Computed values

When SnHfPb2O6 in Pmm2 is calculated with PBE, the me* is 0.43 m_e.
We ran PBEsol on InAlO3 in R32 (+2.25% uniaxial strain along [0001]) and found that its average lateral strain is -0.507 %.
We ran MACE-MPA-0 (machine-learned potential) on PtSc5Sb3 in P63/mcm ((0001) biaxial strain, ε = -1.5%) and found that its energy difference ΔE with respect to the unstrained lattice is 5.326 meV per atom and its mean in-plane stress σ∥ (positive = tensile) is -2.670 GPa.
We ran PBEsol on Cs4HfZrI12 in R-3m (-1% biaxial strain in the (10-10) plane) and found that its lattice strain Δd/d0 of the (10-10) planes is 0.727 %.
When ordered In0.75Ga0.25S in Pm is calculated with LDA, the me* is 0.14 m_e.
When GaAg2LuO4 in P1 is calculated with MACE-MPA-0 (machine-learned potential), the formation energy is -1.89 eV atom⁻¹.
We ran PET-OMat-S (machine-learned potential) on AlBN2 in R3m ((0001) biaxial strain, ε = +1%) and found that its lowest optical phonon frequency at Γ (imaginary shown as negative) is 308.2 cm-1.
When Al4Cu11Ag in P-4m2 (at 3 GPa) is calculated with PBEsol+D3(BJ), the calculated band-gap energy is 0.00 eV.